compound & space group & method & maximum TSM electromechanical coupling k² [%] & maximum effective transverse piezoelectric coefficient e$_{31}$,f [C/m²] & maximum energy harvesting figure of merit [GPa] \\
\hline
SrAg2SiSe2S2 & C2 & r²SCAN & 5.3 & 0.54 & 1.9 \\
CaSrGe$_2$N$_4$ & #82 & r²SCAN & 23.4 & 2.75 & 46.6 \\
Mg2Co3O8 & P63mc & r2SCAN+U and HSE06 & 0.8 & 0.29 & 1.4 \\
Ga$_3$AsS$_3$ & #8 & r²SCAN & 2.4 & 0.26 & 0.68 \\
GaIn$_3$P$_4$ & #215 & r²SCAN & 0.0 & 0.04 & 0 \\
AlGaTe$_2$ & #187 & r2SCAN+rVV10 and r2SCAN & 0.4 & 0.13 & 0.19 \\
BiSbTeSe$_2$ & #160 & r2SCAN+rVV10 and r2SCAN & 1.8 & 0.59 & 0.41 \\
Ba2WMoO8 & I-4 & r²SCAN & 0.0 & 0.02 & 0 \\
CuNi2TeO6 & P1 & r2SCAN+U and HSE06 & 6.5 & 0.81 & 6.4 \\
HfTaP$_3$O$_{12}$ & #161 & r²SCAN & 0.1 & 0.10 & 0.13 \\
NiBaC$_2$ & #38 & r²SCAN & 1.1 & 0.79 & 3.6 \\
HfCr$_2$Sr$_3$O$_9$ & #5 & r2SCAN+U and HSE06 & 0.8 & 0.51 & 0.89 \\
AgCuFe2O4 & P-6m2 & r2SCAN+U and HSE06 & 0.0 & 0.00 & 0 \\
cerium scandium borate & #155 & r2SCAN+U and HSE06 & 12.4 & 1.52 & 19.3 \\
In$_3$AsP$_2$ & #9 & r2SCAN+rVV10 and r2SCAN & 0.0 & 0.01 & 0 \\
ScLa$_3$O$_6$ & #36 & r²SCAN & 1.4 & 0.36 & 0.85 \\
GaSe$_2$ & #1 & r2SCAN+rVV10 and r2SCAN & 9.7 & 0.69 & 4.2 \\
Ca4Bi2Te & I-42d & r2SCAN+rVV10 and r2SCAN & 1.5 & 0.30 & 0.53 \\
K$_2$Ca$_2$C$_3$O$_9$ & #146 & r²SCAN & 16.1 & 0.70 & 6.6 \\
hilgardite-1A (Ca2B5O9Cl·H2O) & P1 & r²SCAN & 4.7 & 0.50 & 3.7 \\
hexagonal zinc indium sulfide & #186 & r2SCAN+rVV10 and r2SCAN & 5.0 & 0.16 & 0.25 \\
CoZnCa$_4$Si$_4$O$_{14}$ & #81 & r2SCAN+U and HSE06 & 0.9 & 0.21 & 0.46 \\
HgCd4Te5 & R3m & r2SCAN+rVV10 and r2SCAN & 0.4 & 0.10 & 0.1 \\
zinc orthotellurate & #146 & r²SCAN & 2.6 & 0.71 & 4.5 \\
ZnCu$_2$SiSeS$_3$ & #8 & r²SCAN & 0.3 & 0.10 & 0.1 \\
CuCr4TiSe8 & F-43m & r2SCAN+U and HSE06 & 1.4 & 0.29 & 0.59 \\
GaCd$_2$AgS$_4$ & #121 & r²SCAN & 5.0 & 0.36 & 1.6 \\
manganese gallium selenide & #121 & r2SCAN and PBEsol+U & 0.2 & 0.07 & 0.1 \\
GaOF & P41212 & r²SCAN & 0.0 & 0.05 & 0.03 \\
BiAlTeO6 & P312 & r²SCAN & 0.0 & 0.11 & 0.07 \\
AlMo4S8 & F-43m & r2SCAN and HSE06 & 0.0 & 0.00 & 0 \\
SnHg$_2$SiP$_4$ & #82 & r²SCAN & 0.8 & 0.29 & 0.5 \\